Calculated properties

According to HSE06, a neutral N vacancy defect (next to 1 Nb and 5 W) in NbWCN in Cm (24-atom cell, from the pure elements) (remark: doubtful: it includes the strain energy of another functional's geometry) has a formation energy E_f of 4.1 eV. According to r²SCAN+rVV10, a neutral Th-on-K antisite defect (4-fold site) in K4ThO4 in C2/m (27-atom cell, from the pure elements) has a formation energy E_f of -2.8 eV. According to HSE06, a neutral Mo-on-Ta antisite defect (next to 2 Mo and 6 W) in Ta3W2Mo in Cmmm (36-atom cell, from the pure elements) (remark: doubtful: it includes the strain energy of another functional's geometry) has a formation energy E_f of 0.0 eV. According to HSE06, a neutral Sb vacancy defect in CuSnSbSe3 in P2_1/m (24-atom cell, from the pure elements) (remark: doubtful: it includes the strain energy of another functional's geometry) has a formation energy E_f of 1.5 eV. According to PBEsol, neutral O in an interstitial position in Zr2Ti5NiSi8 in Pm (32-atom cell, from the pure elements) has a formation energy E_f of -2.3 eV. According to HSE06+D3(BJ), a neutral Ti vacancy in TiPt3S8 in P-3m1 (48-atom cell, from the pure elements) (remark: doubtful: it includes the strain energy of another functional's geometry) has a formation energy E_f of 9.1 eV. At the r²SCAN level, a neutral Cd-on-Mg antisite defect in Mg2Cd3ZnTe6 in P-4m2 (24-atom cell, from the pure elements) shows a formation energy E_f of 1.0 eV. According to r²SCAN, a neutral La vacancy defect in LaF2I in R-3m (32-atom cell, from the pure elements) (remark: doubtful: it includes the strain energy of another functional's geometry) has a formation energy E_f of 11.0 eV. According to BLYP, a neutral In-on-Al antisite (site 1 of 2) in Sc2InAl2N5 in Imm2 (50-atom cell, from the pure elements) (remark: doubtful: it includes the strain energy of another functional's geometry) has a formation energy E_f of 4.6 eV. At the rev-vdW-DF2 level, a neutral In vacancy in MgSc2Au4In in R-3m (32-atom cell, from the pure elements) (remark: doubtful: it includes the strain energy of another functional's geometry) shows a formation energy E_f of 1.7 eV. At the rev-vdW-DF2 level, neutral Cu in an interstitial position in TaW3S7Se in Pm (24-atom cell, from the pure elements) (remark: doubtful: it includes the strain energy of another functional's geometry) shows a formation energy E_f of 0.1 eV. According to r²SCAN, a neutral Mo-on-Ni antisite (next to 2 Mo and 10 Ni) in MoNi8 in I4/mmm (27-atom cell, Mo-rich) has a formation energy E_f of 0.6 eV. According to HSE06, a neutral Hf vacancy defect (site 2 of 2) in TiHf2NbO8 in P1 (36-atom cell, from the pure elements) (remark: doubtful: it includes the strain energy of another functional's geometry) has a formation energy E_f of 7.1 eV. At the MACE-MPA-0 (machine-learned potential) level, a neutral Fe-on-Co antisite defect (site 2 of 2) in Fe4Co3Ni in R-3m (32-atom cell, from the pure elements) shows a formation energy E_f of 0.1 eV. At the MACE-MPA-0 (machine-learned potential) level, a neutral Se vacancy defect (site 3 of 3) in La6PtSe5 in C2/m (36-atom cell, from the pure elements) shows a formation energy E_f of 4.4 eV. According to r²SCAN, a neutral Li interstitial in Ga5PAs2Sb2 in P1 (30-atom cell, from the pure elements) (remark: doubtful) has a formation energy E_f of 0.1 eV. According to PET-OMat-S (machine-learned potential), neutral Cu in an interstitial position in Eu2O2S in P-3m1 (30-atom cell, from the pure elements) has a formation energy E_f of -0.1 eV. According to PET-OMat-S (machine-learned potential), a neutral Ru-on-Al antisite defect (next to 4 Rh and 4 Ru) in Ru2Rh3CoAl6 in I4/mmm (24-atom cell, from the pure elements) has a formation energy E_f of 3.1 eV. At the MACE-MPA-0 (machine-learned potential) level, a neutral Pb-on-S antisite defect (site 1 of 3) in Pb4CdS5 in Immm (30-atom cell, from the pure elements) shows a formation energy E_f of 2.6 eV. According to r²SCAN+rVV10, a neutral O vacancy defect (site 2 of 6) in CdSnO2 in Pm (24-atom cell, from the pure elements) has a formation energy E_f of 3.5 eV. According to LDA, a neutral Nb-on-Al antisite in Nb2V3Al in R-3m (24-atom cell, from the pure elements) (remark: doubtful: it includes the strain energy of another functional's geometry) has a formation energy E_f of 0.9 eV. According to r²SCAN+SOC, a neutral La vacancy defect (next to 4 La and 12 Ni) in La3Ni8Au in Cm (36-atom cell, from the pure elements) (remark: doubtful: it includes the strain energy of another functional's geometry) has a formation energy E_f of 1.3 eV. At the optB86b-vdW level, a neutral Lu vacancy defect in LuScCu2O2Se2 in P4mm (32-atom cell, from the pure elements) (remark: doubtful: it includes the strain energy of another functional's geometry) shows a formation energy E_f of 7.4 eV. At the r²SCAN level, a neutral Pt-on-Sn antisite defect (next to 6 Pd and 3 Pt) in PdPtSn in P31m (27-atom cell, from the pure elements) shows a formation energy E_f of 1.9 eV.